Computed values

compound  space group  method  lowest optical phonon at the zone centre (negative if imaginary) [cm⁻¹]
MgNb2Ir2  P4/mbm  GGA-PBEsol  65.60
Mo4TaTi  Cmmm  GGA-PBEsol  160.2